First-principles data

Task: estimate the RPBE result for Fe(100).
Answer: d-band centre of top-layer Fe relative to the Fermi level -1.15 eV